DFT results

| formula | space group | system | method | remark | result |
|---|---|---|---|---|---|
| Mg2Mn2SeTe3 | P-4m2 | - | optB88-vdW+SOC | not the ground state; doubtful: the gap is so narrow that the bands may be inverted | hole mass (harmonic mean over directions) 0.345 m_e |
| Hg4MgZnSeTe5 | Cm | - | HISS | - | hole mass (harmonic mean over directions) 0.162 m_e; energy of mixing from Hg4Zn2SeTe5 and Hg4Mg2SeTe5 in the Cm structure -10.85 meV/atom |
| ordered Mg0.5Zn0.5GeAs2 | I-4, #82 | - | GLLB-SC | - | hole mass (harmonic mean over directions) 0.126 m_e |
| ordered Li3Sb0.5As0.5 | P4/mmm, #123 | 1 + 1 superlattice | DFT-r2SCAN | - | hole mass (harmonic mean over directions) 0.328 m_e |
| MgPb2SSe2 | P-3m1, #164 | - | MS1 | - | hole mass (harmonic mean over directions) 0.199 m_e |
| ordered Hf0.5Zr0.5Si2C3 | Cm, #8 | - | DFT-PBEsol | - | hole mass (harmonic mean over directions) 0.862 m_e; shear modulus (Hill average) 63.13 GPa; Young's modulus (Hill average) 170.4 GPa; highest zone-centre vibration of the computed cell 790.1 cm⁻¹; energy of mixing from HfSi2C3 and ZrSi2C3 in the Imm2 structure 0.354 meV/atom; Poisson's ratio (Hill average) 0.349 |
| Ba2H6Ru | Fm-3m, #225 | - | DFT-r2SCAN | - | hole mass (harmonic mean over directions) 4.777 m_e |
| Al6O12W | R-3, #148 | - | HISS | doubtful | hole mass (harmonic mean over directions) 1.002 m_e |
| Ag3KRb2Sb2 | R-3m, #166 | - | DFT-r2SCAN | - | hole mass (harmonic mean over directions) 0.749 m_e; highest zone-centre vibration of the computed cell 196.4 cm⁻¹; energy of mixing from K3Ag3Sb2 and Rb3Ag3Sb2 in the R-3m structure 18.93 meV/atom |
| BaCaP2Zn | Cmc21, #36 | - | DFT-r2SCAN | - | hole mass (harmonic mean over directions) 0.360 m_e |
| Cu2SrTe2 | I4/mmm, #139 | - | DFT-PBEsol | doubtful: the gap is so narrow that the bands may be inverted | hole mass (harmonic mean over directions) 0.426 m_e |
| ordered AgZnInSe1.5S1.5 | P1, #1 | - | DFT-PBEsol | doubtful: the gap is so narrow that the bands may be inverted | hole mass (harmonic mean over directions) 0.949 m_e |
| BiRuTa | F-43m, #216 | - | DFT (LDA) | - | hole mass (harmonic mean over directions) 0.652 m_e |
| In2SnI4 | C2/m | - | DFT-PBEsol | - | hole mass (harmonic mean over directions) 0.619 m_e |
| Zn2GeSiN4 | Pm | - | DFT-r2SCAN | doubtful | hole mass (harmonic mean over directions) 1.144 m_e |
| Mg4O6SnZn | C2/m, #12 | - | DFT-r2SCAN | - | hole mass (harmonic mean over directions) 2.083 m_e |
| LaNb2O8Sc | I-4, #82 | - | DFT-PBEsol | - | hole mass (harmonic mean over directions) 1.683 m_e |
| CsFHg | P4/nmm, #129 | - | DFT-r2SCAN | - | hole mass (harmonic mean over directions) 1.292 m_e |
| LiZnPO4 | I-4 | - | DFT-r2SCAN | - | hole mass (harmonic mean over directions) 2.795 m_e |
| ordered In0.4Ga0.6As0.2P0.8 | Imm2, #44 | - | DFT-PBEsol | - | hole mass (harmonic mean over directions) 0.144 m_e; shear modulus (Hill average) 40.68 GPa; Young's modulus (Hill average) 103.0 GPa; Poisson's ratio (Hill average) 0.267; Vickers hardness (empirical estimate) 6.142 GPa |
| CdF6He2Sn | Fm-3m, #225 | - | DFT-PBEsol | doubtful | hole mass (harmonic mean over directions) 1.008 m_e |
| ordered Cs0.5K0.5MgSb | P4mm, #99 | - | DFT-r2SCAN | - | hole mass (harmonic mean over directions) 0.521 m_e |
| La5O9Y | P31m, #157 | - | OFR2 | - | hole mass (harmonic mean over directions) 2.451 m_e |
| GaHfInN4Zn | Pm, #6 | - | DFT-PBEsol | doubtful | hole mass (harmonic mean over directions) 0.298 m_e |